Calculated properties

crystal & space group & case & theory & 3D percolation barrier for vacancy-mediated Cl migration [eV] \\
\hline
KPbCl3 & Pnma & ion: Cl, by: vacancy, directions: 3 & r²SCAN+rVV10 (on a learned potential's structures, which DFT didn't relax again where its forces were small, with any size correction from that potential's own relaxations) & 0.28 \\